Calculated properties

single layer Si2SeTe of SnS type (upper: Si and Se, lower: Si and Te), lowest form kept from a search in a 3×1 cell, on the polar form's lattice, space group Pm
functional: r2SCAN+rVV10
remark: not checked against measurements; the gap closes away from the polar form, so it's sensitive to the k-mesh; only roughly relaxed, and may have returned to the polar or another known form
total energy with respect to the polar structure: -155.00 meV per 4-atom cell

amorphous Ga-Zn mixed oxide with a molar Ga-to-Zn ratio of 1:1, Zn atom (bonded to 3 O; to 4 O without the defect; 1.61 Å from the defect) at an O vacancy (charge 0; the missing O was bonded to 1 Ga and 3 Zn; nearest metals Zn at 1.5 Å, Zn at 1.6 Å, Zn at 1.9 Å, Ga at 1.9 Å and Zn at 3.7 Å)
functional: HSE06 on r2SCAN geometries
remark: such values missed their lab check; a learned potential made the glass
⁶⁷Zn NQCC (C_Q): -17.5 MHz

the gas-phase ligand exchange RhF6 + AlI3 → RhF5I + AlFI2
functional: PBE0-D3(BJ)//ωB97X-D3(BJ)
remark: not checked against measurements; spin-contaminated; a ground state's spin is unsure
H(products) − H(reactants) at 298 K: -175.8 kJ/mol

gaseous As(OEt), name: ethoxoarsenic
functional: binary-encounter-Bethe (BEB) theory on G0W0 levels//ωB97X-D3(BJ)
remark: not checked against measurements
electron energy at the peak of the ionisation cross section: 71 eV